Calculated properties

Compound, System, Theory, Remark, Cr 2p3/2 core-level binding energy relative to EF (calibrated against one experimental peak) [eV]
pristine RuAl(110), "Cr atom (in C5CrO5; bonded to 5 C and O, and to 2 Al of the surface) of reacted Cr(CO)6 (split into C5CrO5 (on Al and Ru) and CO (on Al and Ru)), surface coverage 1.00 nm⁻²", RPBE ΔSCF on r2SCAN+rVV10 geometries, "its lab check passed, but had no case like this; its calibration, in a metal, may not carry over; other products may be lower; less sure for a transition metal in a compound", 573.90